Q: What does detailed balance with unit sticking on r²SCAN+rVV10//rev-vdW-DF2 give for BHF₂ adsorbed on the W (110) facet (remark: the same calculation in rev-vdW-DF2 missed its lab check on binding energies)?
A: The log10 of the thermal desorption rate constant k_des in s⁻¹ at 200 °C is 0.5, the log10 of the thermal desorption rate constant k_des in s⁻¹ at 300 °C is 3.3 and the log10 of the thermal desorption rate constant k_des in s⁻¹ at 400 °C is 5.3.

Task: estimate the detailed balance with unit sticking on RPBE//rev-vdW-DF2 result for SiI₂ adsorbed on the Cu (111) facet (remark: the same calculation in rev-vdW-DF2 missed its lab check on binding energies; some starts fell apart, so it may be short-lived).
Answer: log10 of the thermal desorption rate constant k_des in s⁻¹ at 200 °C 3.9, log10 of the thermal desorption rate constant k_des in s⁻¹ at 300 °C 6.2 and log10 of the thermal desorption rate constant k_des in s⁻¹ at 400 °C 7.7

Task: estimate the detailed balance with unit sticking on optB88-vdW//rev-vdW-DF2 result for AlH2(dmap) adsorbed on Al/Ni-terminated NiAl(110) (dmap: 1-dimethylamino-2-propoxide) (remark: the same calculation in rev-vdW-DF2 missed its lab check on binding energies).
Answer: log10 of the thermal desorption rate constant k_des in s⁻¹ at 200 °C -4.3, log10 of the thermal desorption rate constant k_des in s⁻¹ at 300 °C -0.5 and log10 of the thermal desorption rate constant k_des in s⁻¹ at 400 °C 2.2

Task: estimate the detailed balance with unit sticking on optB88-vdW//rev-vdW-DF2 result for Al(C2H5)2Br adsorbed on Al-terminated Al3Ta(110) (remark: the same calculation in rev-vdW-DF2 missed its lab check on binding energies; some starts fell apart, so it may be short-lived).
Answer: log10 of the thermal desorption rate constant k_des in s⁻¹ at 200 °C 0.3, log10 of the thermal desorption rate constant k_des in s⁻¹ at 300 °C 3.4 and log10 of the thermal desorption rate constant k_des in s⁻¹ at 400 °C 5.5

Task: estimate the detailed balance with unit sticking on rev-vdW-DF2 result for TiCl₃/C54-TiSi₂(111) (Si-terminated) (remark: this method missed its lab check on binding energies).
Answer: log10 of the thermal desorption rate constant k_des in s⁻¹ at 200 °C -3.0, log10 of the thermal desorption rate constant k_des in s⁻¹ at 300 °C 0.4 and log10 of the thermal desorption rate constant k_des in s⁻¹ at 400 °C 2.8

Q: What does detailed balance with unit sticking on r²SCAN+rVV10//rev-vdW-DF2 give for AlCl₂I/IrAl(110) with mixed Al/Ir termination (remark: the same calculation in rev-vdW-DF2 missed its lab check on binding energies)?
A: The log10 of the thermal desorption rate constant k_des in s⁻¹ at 200 °C is -14.4, the log10 of the thermal desorption rate constant k_des in s⁻¹ at 300 °C is -9.0 and the log10 of the thermal desorption rate constant k_des in s⁻¹ at 400 °C is -5.2.

Q: What does detailed balance with unit sticking on rev-vdW-DF2 give for MoF₃ on a tetragonal MoSi₂(110) surface terminated by both Mo and Si atoms (remark: this method missed its lab check on binding energies)?
A: The log10 of the thermal desorption rate constant k_des in s⁻¹ at 200 °C is -24.1, the log10 of the thermal desorption rate constant k_des in s⁻¹ at 300 °C is -16.8 and the log10 of the thermal desorption rate constant k_des in s⁻¹ at 400 °C is -11.7.

Q: What does detailed balance with unit sticking on rev-vdW-DF2 give for IrCl(CO)3 adsorbed on Ir(111) (remark: this method missed its lab check on binding energies)?
A: The log10 of the thermal desorption rate constant k_des in s⁻¹ at 200 °C is -16.6, the log10 of the thermal desorption rate constant k_des in s⁻¹ at 300 °C is -10.5 and the log10 of the thermal desorption rate constant k_des in s⁻¹ at 400 °C is -6.3.

Task: estimate the detailed balance with unit sticking on rev-vdW-DF2 result for Ru(cymene)(chd) adsorbed on Ru(10-11) (chd: 1,3-cyclohexadiene, cymene: p-cymene) (remark: this method missed its lab check on binding energies).
Answer: log10 of the thermal desorption rate constant k_des in s⁻¹ at 200 °C -2.9, log10 of the thermal desorption rate constant k_des in s⁻¹ at 300 °C 0.8 and log10 of the thermal desorption rate constant k_des in s⁻¹ at 400 °C 3.4

Task: estimate the detailed balance with unit sticking on r²SCAN+rVV10//rev-vdW-DF2 result for HCOOH adsorbed on the Mo (111) facet (remark: the same calculation in rev-vdW-DF2 missed its lab check on binding energies).
Answer: log10 of the thermal desorption rate constant k_des in s⁻¹ at 200 °C -3.7, log10 of the thermal desorption rate constant k_des in s⁻¹ at 300 °C -0.1 and log10 of the thermal desorption rate constant k_des in s⁻¹ at 400 °C 2.4

Q: What does detailed balance with unit sticking on optB88-vdW//rev-vdW-DF2 give for N(CH₃)₃ adsorbed on the Al-terminated θ-CuAl₂(001) surface (remark: the same calculation in rev-vdW-DF2 missed its lab check on binding energies)?
A: The log10 of the thermal desorption rate constant k_des in s⁻¹ at 200 °C is 6.6, the log10 of the thermal desorption rate constant k_des in s⁻¹ at 300 °C is 8.3 and the log10 of the thermal desorption rate constant k_des in s⁻¹ at 400 °C is 9.5.

Q: What does detailed balance with unit sticking on optB88-vdW//rev-vdW-DF2 give for adsorbed SiCl₄ on the Si-terminated (011) facet of IrSi (axes chosen so that b < a < c) (remark: the same calculation in rev-vdW-DF2 missed its lab check on binding energies)?
A: The log10 of the thermal desorption rate constant k_des in s⁻¹ at 200 °C is 10.5, the log10 of the thermal desorption rate constant k_des in s⁻¹ at 300 °C is 11.3 and the log10 of the thermal desorption rate constant k_des in s⁻¹ at 400 °C is 11.8.

Task: estimate the detailed balance with unit sticking on RPBE//rev-vdW-DF2 result for TiI₃ bound to the Si-terminated (210) face of TiSi (unit cell with b < c < a) (remark: the same calculation in rev-vdW-DF2 missed its lab check on binding energies).
Answer: log10 of the thermal desorption rate constant k_des in s⁻¹ at 200 °C -3.3, log10 of the thermal desorption rate constant k_des in s⁻¹ at 300 °C 0.4 and log10 of the thermal desorption rate constant k_des in s⁻¹ at 400 °C 3.0

Q: What does detailed balance with unit sticking on rev-vdW-DF2 give for AlH₃/CoAl(110) with mixed Al/Co termination (remark: this method missed its lab check on binding energies)?
A: The log10 of the thermal desorption rate constant k_des in s⁻¹ at 200 °C is -22.2, the log10 of the thermal desorption rate constant k_des in s⁻¹ at 300 °C is -15.6 and the log10 of the thermal desorption rate constant k_des in s⁻¹ at 400 °C is -11.0.

Q: What does detailed balance with unit sticking on r²SCAN+rVV10//rev-vdW-DF2 give for Ni(tmeda)Cl2 adsorbed on Si-terminated NiSi2(111) (tmeda: tetramethylethylenediamine) (remark: the same calculation in rev-vdW-DF2 missed its lab check on binding energies; may be bound too weakly, as this method favours another spin; some starts fell apart, so it may be short-lived)?
A: The log10 of the thermal desorption rate constant k_des in s⁻¹ at 200 °C is 3.0, the log10 of the thermal desorption rate constant k_des in s⁻¹ at 300 °C is 5.3 and the log10 of the thermal desorption rate constant k_des in s⁻¹ at 400 °C is 7.0.

Task: estimate the detailed balance with unit sticking on r²SCAN+rVV10//rev-vdW-DF2 result for NO* on NiSi(010) (Ni/Si termination, cell with b < a < c) (remark: the same calculation in rev-vdW-DF2 missed its lab check on binding energies).
Answer: log10 of the thermal desorption rate constant k_des in s⁻¹ at 200 °C -11.7, log10 of the thermal desorption rate constant k_des in s⁻¹ at 300 °C -6.7 and log10 of the thermal desorption rate constant k_des in s⁻¹ at 400 °C -3.2

Q: What does detailed balance with unit sticking on optB88-vdW//rev-vdW-DF2 give for H2 adsorbed on Al/Rh-terminated RhAl(110) (remark: the same calculation in rev-vdW-DF2 missed its lab check on binding energies)?
A: The log10 of the thermal desorption rate constant k_des in s⁻¹ at 200 °C is 10.5, the log10 of the thermal desorption rate constant k_des in s⁻¹ at 300 °C is 11.2 and the log10 of the thermal desorption rate constant k_des in s⁻¹ at 400 °C is 11.6.

Task: estimate the detailed balance with unit sticking on r²SCAN+rVV10//rev-vdW-DF2 result for SiFI₃ on Si-terminated NbSi₂(101̄2) (remark: the same calculation in rev-vdW-DF2 missed its lab check on binding energies).
Answer: log10 of the thermal desorption rate constant k_des in s⁻¹ at 200 °C 10.1, log10 of the thermal desorption rate constant k_des in s⁻¹ at 300 °C 11.3 and log10 of the thermal desorption rate constant k_des in s⁻¹ at 400 °C 12.1

Task: estimate the detailed balance with unit sticking on optB88-vdW//rev-vdW-DF2 result for chd adsorbed on Si-terminated Mo3Si(110) (chd: 1,3-cyclohexadiene) (remark: the same calculation in rev-vdW-DF2 missed its lab check on binding energies).
Answer: log10 of the thermal desorption rate constant k_des in s⁻¹ at 200 °C 3.9, log10 of the thermal desorption rate constant k_des in s⁻¹ at 300 °C 6.4 and log10 of the thermal desorption rate constant k_des in s⁻¹ at 400 °C 8.1

Q: What does detailed balance with unit sticking on r²SCAN+rVV10//rev-vdW-DF2 give for CH₃Cl adsorbed on the Rh (211) facet (remark: the same calculation in rev-vdW-DF2 missed its lab check on binding energies; the slab's lower magnetic state isn't used)?
A: The log10 of the thermal desorption rate constant k_des in s⁻¹ at 200 °C is 4.5, the log10 of the thermal desorption rate constant k_des in s⁻¹ at 300 °C is 6.3 and the log10 of the thermal desorption rate constant k_des in s⁻¹ at 400 °C is 7.5.

Q: What does detailed balance with unit sticking on rev-vdW-DF2 give for AlCl on Al-terminated RuAl(100) (remark: this method missed its lab check on binding energies)?
A: The log10 of the thermal desorption rate constant k_des in s⁻¹ at 200 °C is 0.9, the log10 of the thermal desorption rate constant k_des in s⁻¹ at 300 °C is 3.4 and the log10 of the thermal desorption rate constant k_des in s⁻¹ at 400 °C is 5.2.

Q: What does detailed balance with unit sticking on r²SCAN+rVV10//rev-vdW-DF2 give for SiF₃CH₃ on Si-terminated CoSi₂(111) (remark: the same calculation in rev-vdW-DF2 missed its lab check on binding energies)?
A: The log10 of the thermal desorption rate constant k_des in s⁻¹ at 200 °C is 12.7, the log10 of the thermal desorption rate constant k_des in s⁻¹ at 300 °C is 13.1 and the log10 of the thermal desorption rate constant k_des in s⁻¹ at 400 °C is 13.3.

Q: What does detailed balance with unit sticking on r²SCAN+rVV10//rev-vdW-DF2 give for Al(CH3CH(CH2)CH3)2(N(CH3)2) adsorbed on Al-terminated Al3Ti(110) (remark: the same calculation in rev-vdW-DF2 missed its lab check on binding energies)?
A: The log10 of the thermal desorption rate constant k_des in s⁻¹ at 200 °C is -0.7, the log10 of the thermal desorption rate constant k_des in s⁻¹ at 300 °C is 2.7 and the log10 of the thermal desorption rate constant k_des in s⁻¹ at 400 °C is 5.2.

Task: estimate the detailed balance with unit sticking on rev-vdW-DF2 result for single-atom Zn adsorbate on the Co(0001) facet (remark: this method missed its lab check on binding energies).
Answer: log10 of the thermal desorption rate constant k_des in s⁻¹ at 200 °C -0.8, log10 of the thermal desorption rate constant k_des in s⁻¹ at 300 °C 1.7 and log10 of the thermal desorption rate constant k_des in s⁻¹ at 400 °C 3.4